Ge3 Sb5 Ti4 (P$\bar{4}$2m), (101) surface; r²SCAN; surface energy: 0.99 J/m²